Simulation summary

[r2SCAN+U shifted to the HSE06 gap] Na2CaWF8 (Pmmm): refractive index n along [100] at λ = 589 nm = 1.58, refractive index at 589 nm for light polarized along b = 1.55, refractive index n in the crystallographic c direction at λ = 589 nm = 1.57
[r2SCAN+rVV10 shifted to the HSE06 gap] Cs2NdTbS4 (P-3m1, No. 164): RI at 589 nm (polarization ⊥ c) = 2.31, refractive index n in the crystallographic c direction at λ = 589 nm = 2.23
[r2SCAN shifted to the HSE06 gap] CuInZrS3 (P2_1/m, No. 11): n (λ = 589 nm, E at 28° to a) = 3.20, refractive index at 589 nm for light polarized along b = 3.41, RI at 589 nm (51° from the c axis) = 3.60
[r2SCAN+rVV10 shifted to the HSE06 gap] C6H14Mo2N2O8S4Zn (P2_1, No. 4): refractive index at 589 nm for light polarized along b = 1.96, RI at 589 nm (51° from the c axis) = 1.97, n (λ = 589 nm, E at 32° to a) = 2.16
[r2SCAN+U shifted to the HSE06 gap] BaBe2CoF8 (C2/m, No. 12): refractive index at 589 nm for light polarized along b = 1.43, refractive index n along [100] at λ = 589 nm = 1.43, refractive index at 589 nm normal to the ab plane = 1.44
[r2SCAN+rVV10 shifted to the HSE06 gap] SrAg2(CO3)2 (P-3, No. 147): RI at 589 nm (polarization ⊥ c) = 1.79, refractive index n in the crystallographic c direction at λ = 589 nm = 1.67
[r2SCAN shifted to the HSE06 gap with spin–orbit coupling] SrCdBiF (P4/nmm, No. 129): RI at 589 nm (polarization ⊥ c) = 4.14, refractive index n in the crystallographic c direction at λ = 589 nm = 3.61
[r2SCAN shifted to the HSE06 gap] Na2Si3O7 (C2/c): RI at 589 nm (20° from the c axis) = 1.62, n (λ = 589 nm, E at 33° to a) = 1.63, refractive index at 589 nm for light polarized along b = 1.64
[r2SCAN+rVV10 shifted to the HSE06 gap] CsCaCuBr4 (P2_1/m, No. 11): refractive index at 589 nm for light polarized along b = 1.84, RI at 589 nm (20° from the c axis) = 1.86, n (λ = 589 nm, E at 39° to a) = 1.88
[r2SCAN+rVV10 shifted to the HSE06 gap] C14H12Cl2Te2 (C2/c, No. 15): refractive index at 589 nm normal to the ab plane = 1.92, refractive index at 589 nm for light polarized along b = 2.11, refractive index n along [100] at λ = 589 nm = 2.14
[r2SCAN shifted to the HSE06 gap] Na4BiPu3S8 (R-3m): RI at 589 nm (polarization ⊥ c) = 2.57, refractive index n in the crystallographic c direction at λ = 589 nm = 2.24
[r2SCAN+rVV10 shifted to the HSE06 gap] orthorhombic SiAs2 (Pbam): refractive index n along [100] at λ = 589 nm = 3.91, refractive index at 589 nm for light polarized along b = 3.71, refractive index n in the crystallographic c direction at λ = 589 nm = 3.88
[r2SCAN+rVV10 shifted to the HSE06 gap] CaAgScTe3 (Cmcm, No. 63): refractive index n along [100] at λ = 589 nm = 3.76, refractive index at 589 nm for light polarized along b = 3.79, refractive index n in the crystallographic c direction at λ = 589 nm = 4.20
[r2SCAN shifted to the HSE06 gap] calcium-ferrite-type CaGa2O4 (Pnma, No. 62): refractive index n along [100] at λ = 589 nm = 1.93, refractive index at 589 nm for light polarized along b = 1.96, refractive index n in the crystallographic c direction at λ = 589 nm = 1.94 [lab value: CaGa2O4 (phase not stated): refractive index 1.751 (at 589 nm, least principal value), refractive index 1.778 (at 589 nm, greatest principal value)]
[r2SCAN+rVV10 shifted to the HSE06 gap] Tl3BiPu2Se6 (C2/m, No. 12): RI at 589 nm (31° from the c axis) = 3.42, refractive index at 589 nm for light polarized along b = 3.51, n (λ = 589 nm, E at 13° to a) = 3.60
[r2SCAN+rVV10 shifted to the HSE06 gap] Sr3AlAs3 (Pnma, No. 62): refractive index n along [100] at λ = 589 nm = 3.26, refractive index at 589 nm for light polarized along b = 3.36, refractive index n in the crystallographic c direction at λ = 589 nm = 3.31